Computed values

amorphous InGaZnO4, H atom (of a hydroxyl; nearest O at 0.990 and 1.62 Å; its O has Zn at 1.98 Å (which has 4 O), In at 2.32 Å (6 O), In at 2.37 Å (7 O)) at interstitial H (charge -1; as a hydroxyl; nearest metals In at 2.6 Å, Zn at 2.6 Å, Ga at 2.7 Å, In at 2.7 Å and In at 2.7 Å); HSE06 on r2SCAN geometries (remark: such values missed their lab check, which had only other elements; a learned potential made the glass; metals trap two of the electrons, and in HSE06 such forms are almost never as stable as charge +1); ²H QCC (C_Q): 0.210 MHz; EFG asymmetry parameter η: 0.04
amorphous In-Ga-Zn oxide (In:Ga:Zn = 1:1:4), H atom (of a hydroxyl; nearest O at 0.982 and 1.95 Å; its O has Zn at 2.02 Å (which has 4 O), Zn at 2.09 Å (4 O), In at 2.27 Å (5 O)) at an O vacancy holding two H (charge +2; as one H on metal and a hydroxyl; the missing O was bonded to 1 In and 3 Zn; nearest metals Zn at 1.9 Å, Zn at 2.0 Å, Zn at 2.4 Å, In at 2.6 Å and Ga at 3.1 Å); LAK on r2SCAN geometries (remark: such values missed their lab check, which had only other elements; a learned potential made the glass); ²H QCC (C_Q): 0.245 MHz; EFG asymmetry parameter η: 0.03